intermetallic LaY2Sc2 (space group P4/mbm), (101)-oriented surface, t_film = 11.5 Å
functional: r2SCAN
E_surf: 1.06 J/m²

calcium lanthanum nitride Ca2LaN2 (space group C2/m)
functional: r²SCAN+D3(BJ)
density of states within about 0.4 eV of the Fermi energy: 0.173 states/eV per atom